We ran r2SCAN+rVV10 on CdCeRbSe3 (#63) and found that its number of 4p electrons per rubidium atom in filled states is 6.0, its mean energy of the filled rubidium 4p states measured from the valence band edge is -11.64 eV, its number of 5d electrons per cerium atom in filled states is 1.8, its number of 4f electrons per cerium atom in filled states is 1.3, its mean energy of the filled cerium 4f states measured from the valence band edge is -0.26 eV and its number of 4d electrons per cadmium atom in filled states is 10.
We ran DFT-r2SCAN on IrHfGe (#62) and found that its DOS at EF with SOC is 0.57 per eV per atom.
When Mg2In5 (I4/mmm) is calculated with DFT-r2SCAN, the width of the hyperbolic frequency range is 0.00 eV and the mean imaginary dielectric constant ε₂ due to interband transitions at wavelengths of 800 to 2500 nm is 56.
When TmCd3 (Cmcm) is calculated with DFT-r2SCAN, the product of resistivity and electron mean free path along the least favourable axis is 22.4 ×10⁻¹⁶ Ω m².